Q: What does PBEsol+DMFT give for Ti2RuRh (space group Fm-3m)?
A: The largest persistent d-electron local moment in the paramagnet is 0.131 μ_B and the maximum short-time (τ = 0) d-shell moment is 1.573 μ_B.

Task: estimate the r2SCAN result for Hf8Ti4Os3Ru (space group I4/mmm).
Answer: ρ_calc 12.94 g/cm^3, average nearest-neighbour interatomic distance 2.839 Å, a 6.445 Å, unit cell dimension c 14.16 Å, average distance from Ru to its 8 nearest neighbors 2.792 Å and average distance from Os to its 8 nearest neighbors 2.793 Å

Q: What does r2SCAN give for a neutral Mg-site vacancy (4-fold site) in Mg5Zn4Al4 (space group P-1) (26-atom cell)?
A: The average outward movement of the atoms coordinating the defect site is -0.262 Å and the maximum host-atom displacement Δr_max is 0.275 Å.

Q: What does rVV10 give for a nanosheet of Mo2SSe2Te (space group Cm) (2 layers)?
A: The calculated minimum direct energy gap is 1.133 eV.